Computed values

UWB4 (space group Cmmm, orthorhombic), neutral tungsten monovacancy (V(W)), 24-atom host supercell; HSE06 hybrid DFT; electronic density of states near the Fermi level (within about 0.4 eV): 0.219 states/eV per atom; spin polarisation near the Fermi level: 8.69 %; largest atomic spin magnetic moment: 1.622 Bohr magnetons